Calculated properties

According to scalar-relativistic r2SCAN, an isolated neutral Si–Te atom pair (most stable electronic state found) has a highest occupied orbital energy (0.6 Å apart) of -3.48 eV, a highest occupied orbital energy (0.7 Å apart) of -3.17 eV, a highest occupied orbital energy (0.8 Å apart) of -3.06 eV, a highest occupied orbital energy (0.9 Å apart) of -3.16 eV, a highest occupied orbital energy (1 Å apart) of -3.33 eV and a highest occupied orbital energy (1.1 Å apart) of -3.56 eV.
According to scalar-relativistic r2SCAN, an isolated neutral Xe–Cs atom pair (most stable electronic state found) has a highest occupied orbital energy (2.4 Å apart) of -2.20 eV, a highest occupied orbital energy (2.6 Å apart) of -2.16 eV, a highest occupied orbital energy (2.8 Å apart) of -2.14 eV, a highest occupied orbital energy (3 Å apart) of -2.13 eV, a highest occupied orbital energy (3.25 Å apart) of -2.14 eV and a highest occupied orbital energy (3.5 Å apart) of -2.16 eV.
At the scalar-relativistic r2SCAN level, an isolated neutral H–Ca atom pair (most stable electronic state found) shows a highest occupied orbital energy (0.25 Å apart) of -3.37 eV, a highest occupied orbital energy (0.3 Å apart) of -3.21 eV, a highest occupied orbital energy (0.35 Å apart) of -3.15 eV, a highest occupied orbital energy (0.4 Å apart) of -3.16 eV, a highest occupied orbital energy (0.45 Å apart) of -3.20 eV and a highest occupied orbital energy (0.5 Å apart) of -3.26 eV.
At the scalar-relativistic r2SCAN level, an isolated neutral Xe–Pt atom pair (most stable electronic state found) shows a highest occupied orbital energy (1.5 Å apart) of -5.91 eV, a highest occupied orbital energy (1.6 Å apart) of -5.83 eV, a highest occupied orbital energy (1.8 Å apart) of -5.76 eV, a highest occupied orbital energy (2 Å apart) of -5.55 eV, a highest occupied orbital energy (2.2 Å apart) of -5.01 eV and a highest occupied orbital energy (2.4 Å apart) of -4.65 eV.
At the scalar-relativistic r2SCAN level, an isolated neutral B–F atom pair (most stable electronic state found) shows a highest occupied orbital energy (0.6 Å apart) of -5.61 eV, a highest occupied orbital energy (0.7 Å apart) of -5.78 eV, a highest occupied orbital energy (0.8 Å apart) of -5.95 eV, a highest occupied orbital energy (0.9 Å apart) of -6.14 eV, a highest occupied orbital energy (1 Å apart) of -6.34 eV and a highest occupied orbital energy (1.1 Å apart) of -6.58 eV.
According to scalar-relativistic r2SCAN, an isolated neutral F–I atom pair (most stable electronic state found) has a highest occupied orbital energy (0.5 Å apart) of -4.13 eV, a highest occupied orbital energy (0.6 Å apart) of -3.89 eV, a highest occupied orbital energy (0.7 Å apart) of -3.41 eV, a highest occupied orbital energy (0.8 Å apart) of -4.86 eV, a highest occupied orbital energy (0.9 Å apart) of -5.71 eV and a highest occupied orbital energy (1 Å apart) of -5.42 eV.
According to scalar-relativistic r2SCAN, an isolated pair of neutral F and Sn atoms (lowest electronic state found) has a highest occupied orbital energy (0.2 Å apart) of -6.27 eV, a highest occupied orbital energy (0.25 Å apart) of -6.12 eV, a highest occupied orbital energy (0.3 Å apart) of -5.83 eV, a highest occupied orbital energy (0.35 Å apart) of -5.11 eV, a highest occupied orbital energy (0.4 Å apart) of -4.53 eV and a highest occupied orbital energy (0.45 Å apart) of -4.68 eV.
At the scalar-relativistic r2SCAN level, an isolated neutral Li–Bi atom pair (most stable electronic state found) shows a highest occupied orbital energy (1.5 Å apart) of -4.93 eV, a highest occupied orbital energy (1.6 Å apart) of -4.40 eV, a highest occupied orbital energy (1.8 Å apart) of -4.09 eV, a highest occupied orbital energy (2 Å apart) of -3.90 eV, a highest occupied orbital energy (2.2 Å apart) of -3.98 eV and a highest occupied orbital energy (2.4 Å apart) of -4.00 eV.